Simulation summary

When an In atom (bonded to 5 O at 2.02 to 2.26 Å) (the lower in coupling of 2 such) in a-InGaZnO4 obtained at a quenching rate of 3 K ps⁻¹ (no defects, quench #5) is calculated with HSE06 on r²SCAN geometries (remark: such values missed their lab check, which had only other elements; a learned potential made the glass; the sign means little, as η is near 1), the QCC C_Q for In-115 is -76 MHz.